Crystal  Symmetry  Case  Functional  Remark  Magnetization M [Bohr magnetons per atom]
tetragonal YMn2Ga4  I4/mmm  (101) surface, film thickness 4.0 Å  HSEsol  -  1.21
Fe5Ni6Ge  -  film, in (001) orientation,, slab thickness of about 10 Å, surface indexed in the ordered cell  PBEsol  -  1.36
C14 TiZn2  -  (10-10) surface, film thickness 13.0 Å  PBEsol  -  0.40
MnNi2Al3  -  film, in (110) orientation,, ~8 Å thick  r2SCAN  -  0.49
orthorhombic neodymium tritelluride  Cmcm  free-standing 2D crystal, 1-layer  LDA+U  -  0.75
GdPtSi  -  film, in (110) orientation,, approx. thickness 7 Å, Au instead of the outermost Pt  PBEsol  -  2.38
hexagonal Ti2FeAl3  P63/mmc  (10-10) surface, film thickness 13.1 Å  HSE06  -  0.52
Co3Ni8  C2/m  -  r2SCAN  -  1.04
tetragonal VPt7  I4/mmm  (100) surface, film thickness 7.8 Å  HSE06  -  0.03
orthorhombic WTi2VO8  Cmmm  -  PBEsol  not the ground state  0.22
rhombohedral NdAlH6  R-3m  -  r²SCAN-L  -  0.38
TlMnAsI6  P312  -  HSE06  -  0.56
tetragonal RhCo  P4mm  (110) surface, film thickness 5.5 Å  r2SCAN  -  1.47
Ti3Pd2  P4/mmm  -  HSEsol  -  0.34
Sr2CuP2O8  C2/m  (001) surface, 18.8 Å film  r2SCAN  not the ground state  0.08
hexagonal EuHg3  P63/mmc  -  r2SCAN  not the ground state  1.81
orthorhombic uranous-uranic oxide  Cmmm  (100) surface, film thickness 3.5 Å  HSE12  -  0.18
MgMnCu2S4  I-42m  -  r²SCAN+rVV10  -  0.38
Y2FeCo3  P63/mmc  (10-10) surface, 4.4 Å film  HSE06  doubtful: the cells may be in different spin or electronic states, so their differences needn't come from the stated change  1.17
orthorhombic Sc3Ir2Co  Cmmm  (010) surface, film thickness 13.4 Å  r²SCAN+rVV10  -  0.12
rhombohedral vanadium(IV) telluride  R3m  free-standing 2D crystal, 2 ML  LDA  -  0.28
orthorhombic MnAuGa2  Pmma  -  PBEsol  -  0.57
CoNiCu4  Cm  -  r2SCAN  -  0.36
tetragonal CoNi2Cu  P4/mmm  -  HSE12s  doubtful: the cells may be in different spin or electronic states, so their differences needn't come from the stated change  0.96